Calculated properties

ordered InP0.5As0.25Sb0.25 (space group P3m1, No. 156), (11-20)-oriented surface, 4.3 Å thick film | DFT (r2SCAN) | electron affinity 3.53 eV
CsNaPo (space group P4/nmm, No. 129), (100)-oriented surface, 10.7 Å thick film | DFT (LDA) | electron affinity 1.92 eV
CaPb2O2Cl2 (space group C2/m, No. 12), free-standing 2D crystal, 1-layer | r²SCAN+rVV10 | electron affinity 2.82 eV
wolframite-type InVO4 (space group P2/c, No. 13), (001)-oriented surface, 9.8 Å thick film | rSCAN | electron affinity 5.14 eV
K2PbSnAs2 (space group P3m1), (11-20) surface, 10.5 Å film | DFT (r2SCAN) | electron affinity 2.97 eV
KHgSe, (001) slab, approximately 7 Å thick, indexed in the ordered unit cell, with Rb on the outermost K sites | DFT (LDA) | electron affinity 2.20 eV
ordered Ga0.4Al0.6P (space group R3m, No. 160), (11-20)-oriented surface, 5.8 Å thick film | hybrid DFT (HSE06) | electron affinity 4.89 eV
Ta2VO6 (space group C2/m, No. 12), (010)-oriented surface, 3.7 Å thick film | hybrid DFT (HSE06) | electron affinity 3.18 eV
SrCl4 (space group P-1, No. 2), (100)-oriented surface, 20.3 Å thick film | PBEsol+D3(BJ) | electron affinity 4.78 eV
ordered In0.4Ga0.4Al0.2N (space group C2, No. 5), (100)-oriented surface, 7.4 Å thick film | DFT (PBEsol) | electron affinity 3.88 eV
Tl2MnSnTe4 (space group I-42m), (100) surface, 4.2 Å film | hybrid DFT (HSE06) (remark: not the ground state) | electron affinity 4.29 eV
TlGeF2Br (space group P21/m), sheet, 2 layers | DFT (LDA) (remark: doubtful: the cell may not be fully relaxed) | electron affinity 3.61 eV
Hf2N2O (space group P2_1/m, No. 11), (010)-oriented surface, 5.1 Å thick film | r²SCAN+rVV10 | electron affinity 2.51 eV
RbLiSe (space group P4/nmm, No. 129), (100)-oriented surface, 11.4 Å thick film | DFT (PBEsol) | electron affinity 1.94 eV
NaTl2CrCl6 (space group P-3m1, No. 164), (11-20)-oriented surface, 13.8 Å thick film | DFT (r2SCAN) | electron affinity 4.50 eV
AgInSe2 (space group P3m1, No. 156), (11-20)-oriented surface, 8.6 Å thick film | DFT (LDA) | electron affinity 5.02 eV
BaTiF6 (space group R-3m), (11-20) surface, 14.8 Å film | vdW-DF-cx | electron affinity 4.26 eV
ordered Cd0.6Hg0.4Se (space group R3m, No. 160), (11-20)-oriented surface, 6.5 Å thick film | DFT (r2SCAN) | electron affinity 4.28 eV
ordered Sn0.4Ge0.6Se0.8Te0.2 (space group Cm, No. 8), (010)-oriented surface, 8.2 Å thick film | DFT (LDA) | electron affinity 4.21 eV
InSiTe3, neutral Te vacancy defect in a sheet, periodic cell with 30 atoms | DFT (r2SCAN) (remark: doubtful) | electron affinity 4.38 eV
Cd2ZnSe3, (110) slab, ~8 Å thick ({21-30} of the parent hexagonal lattice) | hybrid DFT (HSE06) | electron affinity 3.76 eV
CdTiTeO6 (space group P312, No. 149), (11-20)-oriented surface, 10.3 Å thick film | HSEsol | electron affinity 4.97 eV
BeZnTe2 (space group P3m1), (11-20) surface, 10.3 Å film | r²SCAN+rVV10 | electron affinity 3.21 eV
Rb2CuAuCl6 (space group I4/mmm), (100) surface, 3.5 Å film | r²SCAN+D3(BJ) | electron affinity 5.18 eV